We ran r²SCAN-D4//ωB97X-D3(BJ) on gaseous WCl4(OH)⁻ (triplet, anion of: tetrachloro(hydroxo)tungsten) (remark: the singlet is spin-contaminated, so the true gap is probably about twice this) and found that its relative electronic energy of the singlet (triplet = 0) is 0.35 eV.
When gaseous V(OH)2⁻ (triplet, anion of: dihydroxovanadium) is calculated with ωB97M-V//ωB97X-D3(BJ) (remark: the singlet is spin-contaminated, so the true gap is probably about twice this; a ground state's spin is unsure; spin-contaminated), the relative electronic energy of the singlet (triplet = 0) is 0.49 eV.
We ran ωB97M-V//ωB97X-D3(BJ) on gaseous MoO2Br⁻ (triplet, anion of: bromodioxomolybdenum) (remark: the singlet is spin-contaminated, so the true gap may differ much; a ground state's spin is unsure) and found that its relative electronic energy of the singlet (triplet = 0) is 0.09 eV.
When gaseous PtOCl⁻ (triplet, anion of: chlorooxoplatinum) is calculated with ωB97M-V//ωB97X-D3(BJ) (remark: the singlet is spin-contaminated, so the true gap is probably about twice this), the relative electronic energy of the singlet (triplet = 0) is 0.35 eV.
When gaseous AgO⁻ (triplet, anion of: silver monoxide) is calculated with r²SCAN-D4//ωB97X-D3(BJ) (remark: the singlet is spin-contaminated, so the true gap is probably about twice this), the relative electronic energy of the singlet (triplet = 0) is 0.12 eV.
When gaseous V(NEtMe)2⁺ (triplet, cation of: bis(ethylmethylamido)vanadium) is calculated with B2GP-PLYP-D3(BJ)//ωB97X-D3(BJ) (remark: the singlet is spin-contaminated, so the true gap is probably about twice this), the relative electronic energy of the singlet (triplet = 0) is 0.45 eV.
We ran B2GP-PLYP-D3(BJ)//ωB97X-D3(BJ) on gaseous MoH2Cl3⁻ (triplet, anion of: trichlorodihydridomolybdenum) (remark: the singlet is spin-contaminated, so the true gap may differ much) and found that its relative electronic energy of the singlet (triplet = 0) is 0.31 eV.
When gaseous Mo(MeCp)(CO)⁺ (triplet, cation of: carbonyl(methylcyclopentadienyl)molybdenum) is calculated with PBE0-D3(BJ)//ωB97X-D3(BJ) (remark: the singlet is spin-contaminated, so the true gap is probably about twice this), the relative electronic energy of the singlet (triplet = 0) is 0.31 eV.
When gaseous RuF3⁺ (triplet, cation of: ruthenium trifluoride) is calculated with ωB97M-V//ωB97X-D3(BJ) (remark: the singlet is spin-contaminated, so the true gap is probably about twice this; a ground state's spin is unsure), the relative electronic energy of the singlet (triplet = 0) is 0.36 eV.
We ran B2GP-PLYP-D3(BJ)//ωB97X-D3(BJ) on gaseous Mo(O)HCl (name: chlorohydridooxomolybdenum) (remark: the singlet is spin-contaminated, so the true gap is probably about twice this) and found that its relative electronic energy of the singlet (triplet = 0) is 0.31 eV.
When gaseous Ni(iPr-amd)⁺ (triplet, cation of: (N,N'-diisopropylacetamidinato)nickel) is calculated with B2GP-PLYP-D3(BJ)//ωB97X-D3(BJ) (remark: the singlet is spin-contaminated, so the true gap is probably about twice this), the relative electronic energy of the singlet (triplet = 0) is 0.45 eV.
We ran B2GP-PLYP-D3(BJ)//ωB97X-D3(BJ) on gaseous NMe2⁺ (triplet, cation of: dimethylaminyl radical) (remark: a ground state's spin is unsure; the ion is taken intact, though it has a lower isomer) and found that its relative electronic energy of the singlet (triplet = 0) is 0.16 eV.
When gaseous OsBr3⁺ (triplet, cation of: osmium tribromide) is calculated with ωB97M-V//ωB97X-D3(BJ) (remark: the singlet is spin-contaminated, so the true gap is probably about twice this), the relative electronic energy of the singlet (triplet = 0) is 0.35 eV.
When gaseous RhMeF2 (name: difluoro(methyl)rhodium) is calculated with B2GP-PLYP-D3(BJ)//ωB97X-D3(BJ) (remark: the singlet is spin-contaminated, so the true gap is probably about twice this), the relative electronic energy of the singlet (triplet = 0) is 0.37 eV.
When gaseous ZrClBr (name: bromochlorozirconium) is calculated with PBE0-D3(BJ)//ωB97X-D3(BJ) (remark: the singlet is spin-contaminated, so the true gap is probably about twice this), the relative electronic energy of the singlet (triplet = 0) is 0.17 eV.
We ran ωB97M-V//ωB97X-D3(BJ) on gaseous WCl5(NHMe2)⁻ (triplet, anion of: pentachloro(dimethylamine)tungsten) (remark: the singlet is spin-contaminated, so the true gap is probably about twice this) and found that its relative electronic energy of the singlet (triplet = 0) is 0.33 eV.